First-principles data

| crystal | symmetry | case | functional | remark | result |
|---|---|---|---|---|---|
| Pt2Si | I4/mmm | Pt on Si's site paired with one Si vacancy | r2SCAN + transition-state theory with r2SCAN vibrations | this method missed its lab check on diffusion in compounds; a lower path may exist | log10 D_d ∥ c (defect diffusivity in cm²/s, T = 300 °C) -24.1 |
| the Rh adatom on Si-terminated MnP-type RhSi(011) | - | ideal cut, lowest-energy termination | RPBE + transition-state theory with r2SCAN vibrations | the same calculation in r2SCAN missed its lab check on pure metals' adatoms | log10 of the defect diffusion coefficient along [100] in cm²/s at 300 °C -13.4; log10 of the surface-layer thickness–diffusivity product for mass transport (δD, cm^3 s^-1), 100 °C, along [100], at exact stoichiometry -44.2; log10 of the surface-layer thickness–diffusivity product for mass transport (δD, cm^3 s^-1), 300 °C, along [100], at exact stoichiometry -31.9; log10 of the surface-layer thickness–diffusivity product for mass transport (δD, cm^3 s^-1), 400 °C, along [100], at exact stoichiometry -28.5 |
| Ru2Si | Pnma | Ru-Si divacancy | RPBE + transition-state theory with r2SCAN vibrations | the same calculation in r2SCAN missed its lab check on diffusion in compounds; its lowest form is 2 × Ru vacancy plus Ru on Si's site; a lower path may exist | log₁₀ of the defect's own diffusivity parallel to b (cm²/s, not multiplied by defect concentration) at 300 °C -17.2 |
| Al-site vacancy at the Al/Ru-terminated surface of the Os₂Al₃-type Ru₂Al₃(112) slab | - | ideal cut, lowest-energy termination | r2SCAN + transition-state theory with r2SCAN vibrations | this method missed its lab check on pure metals' adatoms; this ideal face wouldn't be stable in equilibrium; uses lower magnetic states in which it wasn't relaxed | base-10 logarithm of the defect diffusion coefficient (cm²/s) across [1̄10] at 300 °C -18.2; log10(δD_s / cm³ s⁻¹) at 100 °C across [1̄10], stoichiometric crystal -50.7; log10(δD_s / cm³ s⁻¹) at 300 °C across [1̄10], stoichiometric crystal -35.9; log10(δD_s / cm³ s⁻¹) at 400 °C across [1̄10], stoichiometric crystal -31.8 |
| Si adatom on the Si-terminated (101) surface of MnP-type NiSi | - | top atoms shifted to the lowest form found in the cut's own cell | RPBE + transition-state theory with r2SCAN vibrations | the same calculation in r2SCAN missed its lab check on pure metals' adatoms; a lower path may exist; this form of the face wouldn't be stable in equilibrium | base-10 logarithm of the defect diffusion coefficient (cm²/s) across [010] at 300 °C -8.7 |
| the Au vacancy on Al-terminated P21/m AuAl(001) | - | ideal cut, lowest-energy termination, cell with β = 92° | RPBE + transition-state theory with r2SCAN vibrations | the same calculation in r2SCAN missed its lab check on pure metals' adatoms; its lowest form is Au vacancy plus Al on Au's site plus Au on Al's site; a lower path may exist; may depend on the cell's size; may not be converged with the cell's size; this ideal face wouldn't be stable in equilibrium | base-10 logarithm of the defect diffusion coefficient (cm²/s) across [010] at 300 °C -10.7 |
| scandium trialuminide (Al₃Sc) | Pm3̄m, no. 221 | V_Al-V_Sc divacancy | r2SCAN + transition-state theory with r2SCAN vibrations | this method missed its lab check on diffusion in compounds; a lower path may exist | lg D of the migrating defect, D in cm² s⁻¹, 300 °C -18.4 |
| aluminum vacancy defect on the (111)-oriented surface of CsCl-type RhAl terminated by Al atoms | - | ideal cut, lowest-energy termination | PBEsol + transition-state theory with r2SCAN vibrations | the same calculation in r2SCAN missed its lab check on pure metals' adatoms; this ideal face wouldn't be stable in equilibrium | common logarithm of the diffusion coefficient of the individual defect in cm²/s at 300 °C -14.3; base-10 logarithm of the surface mass-transport coefficient δD in cm³ s⁻¹ at 100 °C, stoichiometric material -38.8; base-10 logarithm of the surface mass-transport coefficient δD in cm³ s⁻¹ at 300 °C, stoichiometric material -28.6; base-10 logarithm of the surface mass-transport coefficient δD in cm³ s⁻¹ at 400 °C, stoichiometric material -25.7 |
| Al3Ta | I4/mmm | Al-Ta divacancy, D022 structure | RPBE + transition-state theory with r2SCAN vibrations | the same calculation in r2SCAN missed its lab check on diffusion in compounds; a lower path may exist | log10 D_d ∥ c (defect diffusivity in cm²/s, T = 300 °C) -29.4 |
| Cu vacancy on Al-terminated C2/m CuAl(11-1) | - | top atoms shifted to the lowest form found in the cut's own cell, cell with β = 125° | PBEsol + transition-state theory with r2SCAN vibrations | the same calculation in r2SCAN missed its lab check on pure metals' adatoms; its lowest form is Al vacancy plus Al on Cu's site; a lower path may exist; this form of the face wouldn't be stable in equilibrium | log10 of the defect diffusion coefficient along [11̄0] in cm²/s at 300 °C -13.2 |
| single Al vacancy on Al₃Lu(111) (L1_2 phase, Al/Lu termination) | - | ideal cut | RPBE + transition-state theory with r2SCAN vibrations | the same calculation in r2SCAN missed its lab check on pure metals' adatoms; this ideal face wouldn't be stable in equilibrium | common logarithm of the diffusion coefficient of the individual defect in cm²/s at 300 °C -10.2; base-10 logarithm of the surface mass-transport coefficient δD in cm³ s⁻¹ at 100 °C, stoichiometric material -32.2; base-10 logarithm of the surface mass-transport coefficient δD in cm³ s⁻¹ at 300 °C, stoichiometric material -24.0; base-10 logarithm of the surface mass-transport coefficient δD in cm³ s⁻¹ at 400 °C, stoichiometric material -21.7 |
| AlHf | Cmcm, no. 63 | Al_Hf-V_Hf pair | PBEsol + transition-state theory with r2SCAN vibrations | the same calculation in r2SCAN missed its lab check on diffusion in compounds; its lowest form is Al vacancy plus 2 × Al on Hf's site; a lower path may exist | log₁₀ of the defect's own diffusivity parallel to b (cm²/s, not multiplied by defect concentration) at 300 °C -20.0 |
| single vacancy at the (210) surface of face-centered cubic aluminum | - | ideal cut | PBEsol + transition-state theory with r2SCAN vibrations | the same calculation in r2SCAN missed its lab check on pure metals' adatoms; this ideal face wouldn't be stable in equilibrium | base-10 logarithm of the defect diffusion coefficient (cm²/s) across [001] at 300 °C -7.7 |
| Si vacancy on the Si termination of C49-phase ZrSi₂(130) | - | ideal cut, lowest-energy termination | RPBE + transition-state theory with r2SCAN vibrations | the same calculation in r2SCAN missed its lab check on pure metals' adatoms; a lower path may exist; this ideal face wouldn't be stable in equilibrium | base-10 logarithm of the defect diffusion coefficient (cm²/s) across [001] at 300 °C -17.0 |
| Si_ad on Si-terminated C40-TaSi₂(101̄0) | - | top atoms shifted to the lowest form found in the cut's own cell | RPBE + transition-state theory with r2SCAN vibrations | the same calculation in r2SCAN missed its lab check on pure metals' adatoms; its lowest form is Si vacancy plus 2 × Si adatom; a lower path may exist; this form of the face wouldn't be stable in equilibrium | log10 of the defect diffusion coefficient along [010] in cm²/s at 300 °C -11.9 |
| AlZr | Cmcm, no. 63 | Alᵢ | PBEsol + transition-state theory with r2SCAN vibrations | the same calculation in r2SCAN missed its lab check on diffusion in compounds | log₁₀ of the defect's own diffusivity parallel to a (cm²/s, not multiplied by defect concentration) at 300 °C -5.2 |